{"formula": "high-temperature BaGeO3", "case": "(001) surface plane, 12.8 Å film", "xc": "LAK", "CBM depth below vacuum [eV]": 1.39}